First-principles data

1. O vacancy occupied by a single H atom in amorphous In-Sn-Zn-O (In:Sn:Zn = 4:1:1), mean over sites: DFT (r2SCAN) (remark: a learned potential made the glass; not checked against measurements; in r2SCAN it would probably ionise first at some sites) lowest single-jump barrier, M–H → M′–H, charge +1 1.49 eV, lowest single-hop barrier from metal-bound H to hydroxyl, charge state +1 0.93 eV
2. substitutional F on the O site in amorphous In-Zn-O (In:Zn = 1:2), mean over sites: hybrid DFT (HSE06) (remark: a learned potential made the glass; not checked against measurements; a lower hop is often missed; one hop doesn't show how mobile it is) lowest single-hop migration barrier of F, charge +1 1.19 eV
3. amorphous gallium zinc oxide (Ga:Zn = 1:1 in atomic ratio) with interstitial hydrogen, mean over 9 sites with 1 Ga + 2 Zn around the hydroxyl's O: hybrid DFT (HSE06) (remark: a learned potential made the glass; not checked against measurements) minimum activation energy for a single proton jump to another O, charge state +1 0.62 eV
4. interstitial F in amorphous In-Ga-Zn oxide (In:Ga:Zn = 1:3:2), mean over sites: HISS (remark: a learned potential made the glass; not checked against measurements; a lower hop is often missed; one hop doesn't show how mobile it is) lowest single-hop migration barrier of F, charge -1 1.25 eV